scandium aluminum oxide ScAl₃O₆ (P3̄m1), (0001) in-plane biaxial strain of -3%, no out-of-plane cell relaxation / rigid-ion Morse (force field) / strain energy per atom 33.16 meV/atom / mean biaxial stress (tension positive) -20.01 GPa
ordered PbSe₀.₅Te₀.₅ (P4mm), under uniaxial strain of +1% in the [001] direction, other dimensions fixed / r²SCAN / strain energy per atom 0.612 meV/atom / uniaxial stress (tension positive) 0.631 GPa
tin cadmium selenide SnCd₂Se₃ (I4/mmm), -2.4% (100) biaxial strain / PET-OMAD-S (machine-learned potential) / strain energy per atom 8.777 meV/atom / mean biaxial stress (tension positive) -2.539 GPa
ordered Ge₀.₃₇₅Si₀.₆₂₅ (Amm2), -0.8% strain applied along the [010] axis / GGA-PBEsol / strain energy per atom 0.637 meV/atom / uniaxial stress (tension positive) -1.195 GPa
FeP₂S₆V (C2), (001) in-plane biaxial strain of +2%, no out-of-plane cell relaxation / DFT-LDA (remark: doubtful: it includes the strain energy of another functional's geometry) / strain energy per atom 33.18 meV/atom
strontium copper oxide SrCu₂O₂ (I4₁/amd), +1% (110) biaxial strain / PBE+D4 / strain energy per atom 1.227 meV/atom / mean biaxial stress (tension positive) 1.308 GPa
ordered PbS₀.₄Se₀.₆ (R3̄m), +1% strain applied along the [112̄0] axis / GGA-PBE / strain energy per atom 0.492 meV/atom / uniaxial stress (tension positive) 0.562 GPa
potassium tantalum niobium oxide K₂TaNbO₆ (P4/mmm), under +1.8% shear between [001] and [100] / PET-OMAD-S (machine-learned potential) / strain energy per atom 1.173 meV/atom / shear component of the stress tensor 1.633 GPa